Computed values

compound; space group; method; DOS at the Fermi level [per eV per atom]
Sr2Rh2Ga; Immm; r²SCAN; 0.48
Fe2TaIn; Fm-3m; r²SCAN; 0.36
tetragonal Ti5TaPt2; P-4m2; r²SCAN; 0.72
CaRuB4; Pbam; r²SCAN; 0.32
trigonal TaBS; P-3m1; r2SCAN+rVV10; 0.16
Co2Ir; Pnma; r²SCAN; 0.88
hexagonal Dy12Mn5C15; P-62m; r²SCAN; 0.32
tetragonal YbCu4Ga8; I4/mmm; r²SCAN; 0.28